OH-terminated amorphous SiO2 (4.1 OH nm⁻²), reaction O-H* + MoO2Cl2 → O-MoO2Cl* + HCl at a full inhibitor layer of (3-aminopropyl)triethoxysilane (bound by APTES + H* → SiC7H18NO2* + C2H6O; 1.4 per nm²), less one molecule per cell,, supercell area 1.45 nm², p_gas = 10 Pa by transition-state theory on optB88-vdW//r²SCAN+rVV10 (remark: not checked against measurements; one patch of a glass that a learned potential made; the slab has a lower form; with estimated vibrations) -> Arrhenius activation energy of the reaction from the adsorbed state (400 °C) 1.26 eV, log10 of the rate constant of the reaction from the adsorbed state in s⁻¹ (400 °C) 3.8, log10 of the reverse rate constant in s⁻¹ (400 °C) 8.1, log10 of the reaction probability per collision (400 °C) -5.5